DFT results

| Formula | Space group | Functional | Formation enthalpy [eV per atom] |
|---|---|---|---|
| In₂NSb | R3̄m | GGA-PBE | 0.33 |